Computed values

GGA-PBEsol predicts that ZrTiN2 [R-3m] (on the lattice of ZrMoN2) has a density of states within about 0.2 eV of the Fermi level of 0.396 states/eV per atom and a mean Fermi velocity of 6.576 10⁵ m/s.
GGA-PBE gives WTaSe3Te [P3m1] (-2.4% biaxial strain in the (0001) plane) a density of states within about 0.2 eV of the Fermi level of 0.486 states/eV per atom.
PBE+D3(BJ) predicts that Se4SnZr [P2/m, #10] (constrained to the ZrPtSe4 lattice) has a density of states within about 0.2 eV of the Fermi level of 0.125 states/eV per atom.
DFT-LDA predicts that HfN4Nb2V [P2/m, #10] (under biaxial strain of +1.6% in the (100) plane) has a density of states within about 0.2 eV of the Fermi level of 0.557 states/eV per atom, an energy relative to the unstrained cell of 7.140 meV/atom and a mean in-plane stress, positive in tension of 7.303 GPa.
GGA-PBE predicts that Ni3Pd [Fm-3m, #225] (under 8 GPa pressure) has a density of states within about 0.2 eV of the Fermi level of 1.497 states/eV per atom, a spin polarisation near the Fermi level of -59.96 % and a largest spin moment on one atom of 0.634 μB.
GGA-PBEsol gives CGe3Si3Sn [Pm, #6] a density of states within about 0.2 eV of the Fermi level of 0.171 states/eV per atom.
GGA-PBEsol gives CNTaW [R3m, #160] a density of states within about 0.2 eV of the Fermi level of 0.317 states/eV per atom and a mean Fermi velocity of 6.737 10⁵ m/s.
GGA-PBEsol gives FeNiPt [I4mm, #107] (remark: doubtful) a density of states within about 0.2 eV of the Fermi level of 0.675 states/eV per atom and a spin polarisation near the Fermi level of -51.19 %.